According to PET-OMat-S (machine-learned potential), BaCuNiP4 in I-4m2, #119 has an average volume per atom of 18.5 Å³ per atom.
According to LDA, a sheet of Hf2Se3Te in Pm (1 layer) has an electronic DOS in a window of about ±0.2 eV centered on the Fermi energy of 0.132 states/eV per atom.
According to HSE12s, the (101) surface of Y5PtAu4 in P4/mmm (13.9 Å film) (remark: doubtful: it includes the strain energy of another functional's geometry) has a γ_surf of 1.25 J/m^2.
According to r2SCAN+rVV10, a neutral Ti-on-Mo antisite (site 2 of 3) in TiMo3Te8 in Pmm2 (24-atom cell) has an electronic DOS in a window of about ±0.4 eV centered on the Fermi energy of 0.656 states/eV per atom.
At the r2SCAN+rVV10 level, Co4Pt5Zn in P4/mmm, #123 shows an electronic DOS in a window of about ±0.2 eV centered on the Fermi energy of 0.659 states/eV per atom, a spin polarization around the Fermi energy of -57.85 % and a maximum atom-resolved spin moment of 2.199 μ_B.
According to PBEsol, Sm3SbO3 in C2/m has an electronic DOS in a window of about ±0.4 eV centered on the Fermi energy of 3.227 states/eV per atom, a spin polarization around the Fermi energy of 94.59 % and a maximum atom-resolved spin moment of 5.111 μ_B.
At the PBEsol level, CsF3Na2 in Immm, #71 shows a compression modulus of 35 GPa.
According to HSE06, a substitutional Ga impurity at the Zr site in B1 zirconium(IV) carbide (site fraction 1/16) has an electronic DOS in a window of about ±0.4 eV centered on the Fermi energy of 0.186 states/eV per atom.
According to HSE06, AgAlHg2Se4(100) surface in I-42m, #121 (film thickness 9.0 Å) has an ionisation energy of 6.46 eV.
At the PBEsol+SOC level, InNi2Pu2(100) surface in P4/mbm, #127 (film thickness 3.5 Å) (remark: not the ground state) shows a net spin moment of 2.06 Bohr magnetons per atom.
At the HSE06+D3 level, a sheet of TiSn3S8 in P2/m (1 layer) shows a computed band gap of 1.38 eV.
According to optB86b-vdW, chalcopyrite zinc silicon diarsenide in I-42d, #122 has a computed maximum gap around the Fermi energy of 1.113 eV and a computed occupied-unoccupied gap of 1.113 eV. In the lab, it shows a band gap of 1.7 eV (chalcopyrite, 298 K).
According to HSE06, I4In2Sr(110) surface in C2/m, #12 (film thickness 13.3 Å) has a computed band gap of 3.27 eV.
At the HSE06+D3(BJ) level, a freestanding sheet of Cu2Sb2Se5 in C2/m, #12 (thickness of 2 layers) shows a computed band gap of 0.00 eV.
At the r2SCAN level, a neutral La-on-Pt antisite in B2CaLaNi6Pt2 in P6/mmm, #191 (36-atom host supercell) shows a mean outward relaxation of the nearest neighbours around the defect of 0.102 angstrom and a maximum host-atom displacement of 0.257 angstrom.
At the mBEEF level, MgPbS2(100) surface in C2/m, #12 (film thickness 14.0 Å) shows an ionisation energy of 4.64 eV.
According to PBEsol+SOC, a substitutional Re impurity at the Nb site in fergusonite lanthanum orthoniobate in C2/c, #15 (site fraction 1/4) has a total magnetic moment per cell of 1.915 μ_B, a maximum atom-resolved spin moment of 1.317 μ_B and a maximum on-site orbital magnetic moment (absolute value) of 0.117 μ_B.
According to HSE06, Sc2IrPt3 in R-3m has a computed band gap of 0.00 eV.
According to HISS+SOC, AsSn3Te2(001) surface in C2/m, #12 (film thickness 13.1 Å) has a workfunction of 4.86 eV.
According to HSE06, GaAl2AsSb2 in Cm has a computed minimum direct energy gap of 1.617 eV.
At the SG4 level, a neutral As vacancy (next to 3 Ni) in Sr2NiCuAs2 in P-6m2 (24-atom cell) (remark: doubtful) shows an electronic DOS in a window of about ±0.4 eV centered on the Fermi energy of 0.456 states/eV per atom.
At the rVV10 level, a substitutional vanadium impurity at the W site (site 1 of 3) in SeTe3W2 in P-6m2, #187 (site fraction 1/12) (remark: doubtful) shows a total magnetic moment per cell of 0.128 μ_B and a maximum atom-resolved spin moment of 0.081 μ_B.
At the r2SCAN+D3(BJ) level, a neutral Ta interstitial in TaCl4 in C2/m (40-atom cell) shows a total magnetic moment per cell of 1 μ_B and a maximum atom-resolved spin moment of 0.188 μ_B.
At the MACE-MPA-0 (machine-learned potential) level, Pt2RhZn in R-3m, #166 shows a min. optical phonon freq. at Γ (imag. as negative) of 52.55 cm-1.